formula & symmetry & case & theory & result \\
\hline
wurtzite cadmium selenide & P63mc & Ru interstitial & r2SCAN+rVV10 & nearest-neighbor Ru-Se distance (charge state +2) 2.69 Å; nearest-neighbor Ru-Se distance (charge state +1) 2.85 Å; nearest-neighbor Ru-Se distance (charge state 0) 2.55 Å \\
zinc selenide & - & substitutional Ru on the Zn site & DFT (r2SCAN) & nearest-neighbor Ru-Se distance (charge state +2) 2.39 Å; Δr(Ru) from the lattice site, q = +2 0.06 Å; nearest-neighbor Ru-Se distance (charge state +1) 2.42 Å; Δr(Ru) from the lattice site, q = +1 0.08 Å; nearest-neighbor Ru-Se distance (charge state -1) 2.52 Å; Δr(Ru) from the lattice site, q = -1 0.00 Å \\
As2Se3 & C2/m & Ru on As's site, on the 4i site with 6 Se neighbours at a mean 2.68 Å & r2SCAN+rVV10 & nearest-neighbor Ru-Se distance (charge state +1) 2.46 Å; Δr(Ru) from the lattice site, q = +1 0.16 Å; nearest-neighbor Ru-Se distance (charge state 0) 2.49 Å; Δr(Ru) from the lattice site, q = 0 0.19 Å; nearest-neighbor Ru-Se distance (charge state -1) 2.47 Å; Δr(Ru) from the lattice site, q = -1 0.20 Å \\
2H-MoSe2 & P63/mmc & Ru on Mo's site & DD-RSH-CAM & nearest-neighbor Ru-Se distance (charge state -1) 2.42 Å; Δr(Ru) from the lattice site, q = -1 0.29 Å \\
α-germanium selenide & - & substitutional Ru on the Ge site & r2SCAN+rVV10 & nearest-neighbor Ru-Se distance (charge state 0) 2.51 Å; Δr(Ru) from the lattice site, q = 0 1.02 Å; nearest-neighbor Ru-Ge distance (charge state -1) 2.43 Å; Δr(Ru) from the lattice site, q = -1 1.01 Å \\
2H-WSe2 & P63/mmc & Ru on W's site & r2SCAN+rVV10 & nearest-neighbor Ru-Se distance (charge state 0) 2.43 Å; Δr(Ru) from the lattice site, q = 0 0.30 Å \\